DFT results

Crystal & Symmetry & Case & Functional & Remark & Result \\
\hline
NiAu$_2$Zn$_3$ & P4/mmm & - & SevenNet-0 (machine-learned potential) & doubtful: it relaxed to a cell whose proportions differ from the given one's by over 8% & shear modulus (VRH average) 6.19 GPa; aggregate Young's modulus Y (VRH) 18.26 GPa; C$_{11}$ 127.5 GPa; C$_{12}$ 116.7 GPa; C$_{13}$ 118.1 GPa; C$_{33}$ 131.2 GPa \\
KLaCdF6 & P-6 & - & DFT (r2SCAN) & - & V/N 14 Å³/atom \\
Cs2Pb2IBr5 & Cm & - & DFT (r2SCAN) & - & enthalpy of formation -1.6 eV atom⁻¹ \\
TaPt$_2$ & Pnma & (001) slab, 12.8 Å thick film & r2SCAN+D3(BJ) & - & WF 4.1 eV \\
CuZn$_{15}$ & P-6m2 & neutral Zn-site vacancy (site 3 of 5), 48-atom host supercell, Zn-rich regime & DFT (r2SCAN) & - & ΔE$_f$ 0.1 eV \\
Ti$_2$TaNbC$_3$ & R3m & - & DFT (PBEsol) & - & V/N 12 Å³/atom \\
NiZnAs & F-43m & neutral As vacancy, 24-atom cell & DFT (r2SCAN) & - & density of states N(E) averaged over approximately E$_F$ ± 0.4 eV 0.430 states/eV per atom \\
Ca$_5$Zn$_4$Ga & P4/mmm & (101) slab, 14.2 Å thick film & vdW-DF & - & density of states N(E) averaged over approximately E$_F$ ± 0.2 eV 0.685 states/eV per atom \\